Calculated properties

Crystal  Symmetry  Case  Functional  Remark  Result
AlN  -  arsenic incorporated on the nitrogen sublattice, lowest formation energy configuration for each q  DD-r2SCAN  not checked against measurements  lowest eigenvalue of the elastic dipole tensor in charge state 0 (positive for lattice expansion) 23.2 eV; second-largest principal component of the elastic dipole tensor for charge state 0 (positive if the defect expands the lattice) 24.7 eV; largest principal value of the elastic dipole tensor in charge state 0 (positive for lattice expansion) 24.7 eV
4H-SiC  P63mc  P on C's site next to a vacancy of Si, in its lowest form at each charge  r2SCAN  not checked against measurements  algebraically smallest eigenvalue of Pij, the elastic dipole tensor, in the -3 charge state with EF at the valence-band edge (positive if the crystal expands) 13.0 eV; median eigenvalue of Pij for q = -3 and EF = Ev (positive = lattice expansion) 14.7 eV; elastic dipole tensor, max. principal value (q = -3, EF at VBM, > 0 for expansion) 14.7 eV
monoclinic HfO2  P21/c  Al on Hf's site next to N on O's site, in its lowest form at each charge  DD-r2SCAN  the supercell may bias an open shell's anisotropy; not checked against measurements  algebraically smallest eigenvalue of Pij, the elastic dipole tensor, in the +3 charge state with EF at the valence-band edge (positive if the crystal expands) -5.9 eV; median eigenvalue of Pij for q = +3 and EF = Ev (positive = lattice expansion) 6.0 eV; elastic dipole tensor, max. principal value (q = +3, EF at VBM, > 0 for expansion) 7.6 eV
Si  -  interstitial scandium, lowest formation energy configuration for each q  DD-r2SCAN  -  algebraically smallest eigenvalue of Pij, the elastic dipole tensor, in the +2 charge state with EF at the valence-band edge (positive if the crystal expands) 9.6 eV; median eigenvalue of Pij for q = +2 and EF = Ev (positive = lattice expansion) 10.2 eV; elastic dipole tensor, max. principal value (q = +2, EF at VBM, > 0 for expansion) 10.2 eV